Calculated properties

RPA@r2SCAN gives KGaC2O6 (space group R-3) a formation energy of -1.8 eV/atom.
hybrid DFT (HSE06) gives HgCu2SiSeS2Te (space group Cm, no. 8) (under uniaxial strain of +3% in the [001] direction) a theoretical smallest direct gap of 1.298 eV, an energy relative to the unstrained cell of 3.855 meV/atom and a uniaxial stress, positive in tension of 1.858 GPa.
evGW0@r2SCAN gives Zn2In2O5 (space group P-3m1, no. 164) (using the Sc2Zn2O5 cell parameters) a theoretical smallest direct gap of 2.807 eV.
DFT-PBEsol gives Nb4CrCuB4 (space group P4/m) a theoretical band gap of 0.0 eV.
PET-OMat-S (machine-learned potential) predicts that In4Mn8TiTa3 (space group Pm-3m, no. 221) has a shear modulus (Hill average) of 74.17 GPa, a Young's modulus (Hill average) of 178.3 GPa, an elastic constant C11 of 171.3 GPa, an elastic constant C12 of 63.87 GPa, an elastic constant C44 of 92.08 GPa and a Poisson's ratio (Hill average) of 0.202.
DFT-PBEsol predicts that VZn (space group P4/nmm) has a density of 7.309 g/cm³, a mean distance to the nearest neighbour of 2.533 Å, a lattice constant a of 2.533 Å, a lattice constant c of 8.241 Å and a mean distance from the Zn site to its 12 nearest neighbours of 2.655 Å.
PET-OMAD-S (machine-learned potential) gives Hg2MgSTe2 (space group Cm, no. 8) a formation energy of -0.4 eV/atom.
hybrid DFT (HSE06) gives USiS (space group P4/nmm, no. 129) a formation energy of -1.4 eV/atom.
DFT (r2SCAN) predicts that In2AgNaSe4 (space group Aem2, no. 39) (remark: doubtful: it includes the strain energy of another functional's geometry) has an energy relative to the I-4 order of 42.67 meV/atom.
DFT-PBEsol gives Ni2PdCo5 (space group R3m, no. 160) a net magnetic moment of 1.2 μB/atom.
SevenNet-l3i5 (machine-learned potential) predicts that cubic Laves phase Al2La has a longitudinal speed of sound in a polycrystal of 4.221 km/s, a transverse speed of sound in a polycrystal of 1.773 km/s and an elastic Debye temperature of 211.2 K. When Al2La (Fd-3m) is measured, the Debye temperature is 374 K (cubic Laves).
DFT-PBEsol gives SrLi2In2P2 (space group R-3m, no. 166) (using the Na2Li2SrP2 cell parameters) a density of states within about 0.2 eV of the Fermi level of 0.398 states/eV per atom.
vdW-DF2 gives Ni3Pt5 (space group P4/mmm, no. 123) (ferromagnetic order) (remark: doubtful: it includes the strain energy of another functional's geometry) a formation energy of 0.1 eV/atom.
PET-OMat-S (machine-learned potential) predicts that Ba4Mg4AlGa3 (space group I4mm) (-0.75% uniaxial strain along [110]) has an energy relative to the unstrained cell of 0.213 meV/atom and a uniaxial stress, positive in tension of -0.295 GPa.
DFT (r2SCAN) predicts that PdBaS2 (space group Cmcm, no. 63) (under biaxial strain of -3% in the (001) plane, other dimensions fixed) has an energy relative to the unstrained cell of 19.78 meV/atom and a mean in-plane stress, positive in tension of -4.258 GPa.
PET-OMAD-S (machine-learned potential) predicts that CuCd2ScTe4 (space group Ama2) has a bulk modulus of 45 GPa.
hybrid DFT (HSE06) predicts that Ni3Ag2PtCu9 (space group Cm) has a density of states within about 0.4 eV of the Fermi level of 0.243 states/eV per atom, a spin polarisation near the Fermi level of -6.14 % and a largest spin moment on one atom of 0.940 μB.
GFN1-xTB (tight binding) predicts that NbWS4 (space group P2/m) has a theoretical band gap of 0.0 eV.
DFT (r2SCAN) predicts that Ag2Si3 (space group P-3m1) has a density of states within about 0.2 eV of the Fermi level of 0.264 states/eV per atom.
LAK gives NbTa2N3 (space group P-6, no. 174) (under biaxial strain of +1.5% in the (0001) plane, other dimensions fixed) a density of states within about 0.2 eV of the Fermi level of 0.091 states/eV per atom.
DFT-PBEsol predicts that Al5FeMn4 (space group P4/mmm, no. 123) has a formation energy of -0.3 eV/atom.
SG4 predicts that Xe (space group P63/mmc, no. 194) (at 6 GPa) has a hole mass (harmonic mean over directions) of 0.821 m_e.
DFT-PBEsol predicts that InAuMg2S4 (space group I-42m, no. 121) ((001) biaxial strain, ε = +1%) has a hole mass (harmonic mean over directions) of 0.440 m_e, an energy relative to the unstrained cell of 0.706 meV/atom and a mean in-plane stress, positive in tension of 0.505 GPa.
PET-OMAD-S (machine-learned potential) predicts that VLaS4 (space group I41/a, no. 88) has a bulk modulus of 53 GPa.